VPt (space group P4/nmm) was studied in r²SCAN, where its a-axis length equals 3.171 Å, its mass per unit volume equals 14.14 g/cm^3, its avg. NN distance rNN equals 2.558 Å and its mean nearest-neighbour (NN) distance of vanadium for a coordination number of 10 equals 2.686 Å. Within SG4, Ba6MgZnSe8 (space group R32) is found to have a direction-averaged hole mass mh (harmonic mean) of 0.527 m_e, a Hill-averaged shear modulus GH of 20.64 GPa, a Young's modulus (Voigt–Reuss–Hill average) of 52.42 GPa, a C11 of 74.28 GPa and a C12 of 25.11 GPa. Ba4Cu (space group Pm-3m) was studied in WC, where its electronic density of states near the Fermi level (within about 0.2 eV) equals 1.188 states/eV per atom. Within rev-vdW-DF2, Ti5InAl4 (space group P4/mmm) is found to have an electronic density of states near the Fermi level (within about 0.2 eV) of 0.874 states/eV per atom. Within r2SCAN+D3(BJ), CuCl3 (space group C2/m) (-3.6% uniaxial strain along [001]) is found to have an a-axis length of 5.961 Å, a unit-cell parameter b of 10.33 Å, a lattice parameter c of 5.762 Å, a mass per unit volume of 3.325 g/cm^3, an avg. NN distance rNN of 2.324 Å and a shortest bond length from Cu to its first coordination sphere of 2.321 Å. TiSiSb (space group P4/nmm) was studied in GGA-PBEsol, where its C33 equals 230.2 GPa, its C44 equals 109.8 GPa, its Drude ħω_p (rms average over x, y and z) equals 3.946 eV, its ab-plane unscreened plasma frequency equals 4.493 eV, its intraband plasma energy for polarisation parallel to the c axis equals 2.518 eV and its direction-averaged ρλ equals 16.18 10⁻¹⁶ Ω m². Within TPSSh, ZrSiO4 (space group I41/amd) (+2% biaxial strain in the (110) plane, other dimensions held) is found to have a computed E_gap of 5.58 eV. When unstrained ZrSiO4 (body-centred tetragonal, I41/amd) is measured, the band gap is 6.5 eV (approximate). CaYIrRh3 (space group R3m) (+2.4% shear strain between [0001] and [1-100]) was studied in vdW-DF-cx, where its electronic density of states near the Fermi level (within about 0.2 eV) equals 0.834 states/eV per atom, its strain energy equals 1.882 meV atom⁻¹ and its shear stress component equals 1.426 GPa.